DFT results

elementary step MoF₆* → MoF₅* + F* on NH-covered Mo(321) with 10.8 preadsorbed NH per nm², cell cross-section 1.11 nm^2
functional: harmonic transition-state theory on optB88-vdW//rev-vdW-DF2
remark: the same calculation in rev-vdW-DF2 missed its lab check on clean surfaces' barriers; the layer rearranges into a higher form than its reference, and a lower one may exist; may be too fast, as any rise to the separated fragments isn't counted; further bonds break past the saddle
log10 of the forward rate constant in s⁻¹ (200 °C): -2.2
log10 of the forward rate constant in s⁻¹ (300 °C): 0.1
log10 of the forward rate constant in s⁻¹ (400 °C): 1.7
log10 of the reaction probability per collision from the gas (300 °C, if the layer doesn't block it): 0.0

surface reaction CHCCHCHO(ads) + O(ads) → CHCCHCO(ads) + OH(ads) on Rh(100)
functional: harmonic transition-state theory on RPBE//rev-vdW-DF2
log10 of the forward rate constant in s⁻¹ (200 °C, per site at unit coverages): 0.4
log10 of the forward rate constant in s⁻¹ (300 °C, per site at unit coverages): 2.6
log10 of the forward rate constant in s⁻¹ (400 °C, per site at unit coverages): 4.2
log10 of the backward rate constant in s⁻¹ (300 °C, per site at unit coverages): -0.9

NiCl₂* → NiCl* + Cl* on δ-Ni₂Si(100) (b < a < c), Ni-terminated, 5.7 I nm⁻² precoverage, cell cross-section 1.05 nm^2
functional: harmonic transition-state theory on RPBE//rev-vdW-DF2
remark: it may split as it lands; the barrier may be too low, as DFT didn't follow the whole path
log10 of the forward rate constant in s⁻¹ (200 °C): 3.6
log10 of the forward rate constant in s⁻¹ (300 °C): 5.1
log10 of the forward rate constant in s⁻¹ (400 °C): 6.2

*SiHF → *SiH + *F on the Si/Ti-terminated Ti₅Si₃(0001) facet
functional: harmonic transition-state theory on optB88-vdW//rev-vdW-DF2
remark: the same calculation in rev-vdW-DF2 missed its lab check on barriers; the program warned about an electronic state; the barrier may be too low, as DFT didn't follow the whole path
log10 of the forward rate constant in s⁻¹ (200 °C): 11.3
log10 of the forward rate constant in s⁻¹ (300 °C): 11.6
log10 of the forward rate constant in s⁻¹ (400 °C): 11.8
log10 of the backward rate constant in s⁻¹ (300 °C, per site at unit coverages): 3.3